DFT results

monoclinic Lu4 O3 Te3 in Cm, No. 8 by GGA-PBE => V/N 23.7 Å^3/atom
rhombohedral Al1 B1 Sb2 in R3m, No. 160, +1% (0001) biaxial strain by GGA-PBE => V/N 24.5 Å^3/atom
rhombohedral Ba1 Ce2 O6 Sn1 in R3, No. 146 by r²SCAN => V/N 17.3 Å^3/atom
cubic As1 Bi1 Co3 Pd2 in Fd$\bar{3}$m, No. 227 by GGA-PBE => V/N 15.4 Å^3/atom